DFT results

formula  symmetry  case  method  remark  result
Ru  P63/mmc  randomly placed Br atoms on Ru sites, 3.1 per 100 lattice sites  r2SCAN on PBEsol geometries  -  density of states at the Fermi level 0.79 states/(eV atom)
orthorhombic PdSi  Pnma  freestanding nanowire (growth direction [010], diameter 0.57 nm), 6 atoms per unit cell, composition Pd3Si3  PBEsol on rescaled r2SCAN geometries  -  density of states at the Fermi level (broadened, with the Fermi level inside its gap) 0.506 states/(eV atom)
tetragonal TaP  I41md  freestanding (001) thin film (t = 0.57 nm), asymmetric slab of 4 atomic layers, ordered N adlayer (9 atoms/nm²) on the Ta-terminated top surface  DFT (r2SCAN)  -  density of states at the Fermi level (per atom of the conductor) 0.870 states/(eV atom)
Ta  Im-3m  randomly placed Br atoms on Ta sites, 6.0 per 100 lattice sites  r2SCAN on PBEsol geometries  -  density of states at the Fermi level 1.0 states/(eV atom)
cubic Nb3Al  Pm-3n  vacancies created by randomly removing Nb atoms, 6.2 defects per 100 lattice sites, i.e. 8% of the Nb sublattice  r2SCAN on PBEsol geometries  -  density of states at the Fermi level 1.0 states/(eV atom)
tetragonal Al3Ti  I4/mmm  freestanding (112) thin film (t = 0.91 nm), D0₂₂ (tI8) structure, thickness 4 atomic layers  DFT (r2SCAN)  magnetic here, unlike the bulk, perhaps spuriously; functionals differ widely on its moments  density of states at the Fermi level 0.463 states/(eV atom)
cubic NiSi2  Fm-3m  randomly distributed substitutional W on Ni sites, 12.1 defects per 100 lattice sites, i.e. 36% of the Ni sublattice  r2SCAN on PBEsol geometries  many defects may have changed form on relaxing; a cell changed shape, which a film might not allow; not fully relaxed  density of states at the Fermi level 0.26 states/(eV atom)
cubic OsAl  Pm-3m  freestanding nanowire (growth direction [111], diameter 0.96 nm), 28 atoms per unit cell, composition Al14Os14  RPBE on rescaled r2SCAN geometries  functionals differ widely on its moments  density of states at the Fermi level 0.920 states/(eV atom)
structurally amorphous Ni5Al3  -  MQ structure, ferromagnetic initial magnetization  r2SCAN on PBEsol geometries  this functional tends to overestimate metals' moments; a learned potential made the glass  density of states at the Fermi level 0.58 states/(eV atom); energy above the Cmmm crystal 0.182 eV/atom
tetragonal NbAs  I41md  freestanding (100) thin film (t = 0.69 nm), 4 atomic layers thick, top surface covered by an ordered nitrogen overlayer at 2.4 atoms nm⁻²  DFT (r2SCAN)  magnetic here, unlike the bulk, perhaps spuriously; functionals differ widely on its moments  density of states at the Fermi level (per atom of the conductor) 0.549 states/(eV atom)
cubic RhAl  Pm-3m  randomly distributed substitutional Si on Al sites, 6.1 defects per 100 lattice sites, i.e. 12% of the Al sublattice  r2SCAN on PBEsol geometries  -  density of states at the Fermi level 0.43 states/(eV atom)
OsSi  Pm-3m  free-standing 0.94 nm diameter [100] nanowire, 16 atoms per repeat, as Os8Si8  RPBE on rescaled r2SCAN geometries  functionals differ widely on its moments; its moments gain little, and may vanish with more k-points  density of states at the Fermi level 0.788 states/(eV atom)
Al  Fm-3m  randomly placed Ge atoms on Al sites, 5.8 per 100 lattice sites  r2SCAN on PBEsol geometries  -  density of states at the Fermi level 0.38 states/(eV atom)
cubic HfN  Fm-3m  freestanding (110) thin film (t = 1.12 nm), 7-layer slab  PBEsol on rescaled r2SCAN geometries  -  density of states at the Fermi level 0.364 states/(eV atom)
Al3Sc  Pm-3m  randomly placed Ta atoms on Sc sites, 5.8 per 100 lattice sites, or 23% of the Sc sites  DFT (PBEsol)  -  density of states at the Fermi level 0.35 states/(eV atom)
orthorhombic Cu3Al  Pmmn  freestanding (100) thin film (t = 0.63 nm), 3-layer slab, cell setting with a shorter than b  DFT (r2SCAN)  -  density of states at the Fermi level 0.374 states/(eV atom)
Ni  Fm-3m  free-standing 3 nm thick (111) film, 15 atomic layers  RPBE on rescaled PBEsol geometries  -  density of states at the Fermi level 1.73 states/(eV atom)
tetragonal W2N  I41/amd  freestanding (100) thin film (t = 0.64 nm), 3-layer slab  DFT (r2SCAN)  -  density of states at the Fermi level 0.589 states/(eV atom)
structurally amorphous Ru72Si18N10  -  melt-quench model  r2SCAN on PBEsol geometries  a learned potential made the glass  density of states at the Fermi level 0.77 states/(eV atom)
hexagonal Re  P63/mmc  freestanding (10-10) thin film (t = 1.91 nm), slab of 16 atomic layers cleaved to leave Re 0.80 Å above the underlying plane on each face  PBEsol on rescaled r2SCAN geometries  -  density of states at the Fermi level 0.804 states/(eV atom)
cubic Ir  Fm-3m  randomly distributed substitutional Re on Ir sites, defect-to-lattice-site ratio 12.0:100  r2SCAN on PBEsol geometries  -  density of states at the Fermi level 0.79 states/(eV atom)
structurally amorphous Ti30Al45C25  -  melt-quench model  LDA on PBEsol geometries  some light atoms bonded to each other; a learned potential made the glass  density of states at the Fermi level 0.50 states/(eV atom)
orthorhombic ZrSi2  Cmcm  freestanding (110) thin film (t = 1.91 nm), 32-layer slab, Si-terminated on both sides, outermost Si–Si interlayer spacing 0.37 Å before relaxation  PBEsol on rescaled r2SCAN geometries  -  density of states at the Fermi level 0.255 states/(eV atom)
cubic Cr3Si  Pm-3n  vacancies created by randomly removing Cr atoms, 8% of Cr sites or 6.2 defects per 100 total sites, initial magnetic moments parallel  DFT (PBEsol)  from only one cell  density of states at the Fermi level 0.77 states/(eV atom)
Al3Hf  I4/mmm  free-standing 1.11 nm thick (001) film, D022 structure, 5 atomic layers, both faces Al-terminated  RPBE on rescaled r2SCAN geometries  -  density of states at the Fermi level 0.385 states/(eV atom)
Ti  P63/mmc  free-standing 1.27 nm thick (10-10) film, 10 atomic layers, both faces Ti-terminated and cut 0.85 Å above the next layer  PBEsol on rescaled r2SCAN geometries  functionals differ widely on its moments  density of states at the Fermi level 1.43 states/(eV atom)
amorphous Ti36W24N40  -  melt-quenched  LDA on PBEsol geometries  its elements have begun to separate, so it may depend on the cell's size; a learned potential made the glass  density of states at the Fermi level 0.49 states/(eV atom)
tetragonal Mo2N  I41/amd  freestanding (101) thin film (t = 1.12 nm), atomic layers: 18, termination: Mo on both faces, as-cut spacing to next Mo/N layer: 0.94 Å  PBEsol + non-self-consistent spin-orbit coupling on rescaled r2SCAN geometries  -  density of states at the Fermi level 0.694 states/(eV atom)
cubic CoSi  P213  randomly distributed substitutional Co on Si sites, 6% of Si sites or 3.1 defects per 100 total sites, initial magnetic moments parallel  LDA on PBEsol geometries  -  density of states at the Fermi level 0.57 states/(eV atom)
orthorhombic HfSi2  Cmcm  freestanding nanowire (growth direction [001], diameter 0.92 nm), 15 atoms per unit cell, composition Hf5Si10  RPBE on rescaled r2SCAN geometries  partly reconstructed from the ideal cut  density of states at the Fermi level 0.491 states/(eV atom)
cubic W  Im-3m  randomly distributed substitutional Mo on W sites, defect-to-lattice-site ratio 25.0:100  LDA on PBEsol geometries  -  density of states at the Fermi level 0.48 states/(eV atom)
cubic PtAl2  Fm-3m  freestanding (110) thin film (t = 1.88 nm), 9-layer slab  PBEsol + non-self-consistent spin-orbit coupling on rescaled r2SCAN geometries  -  density of states at the Fermi level 0.442 states/(eV atom)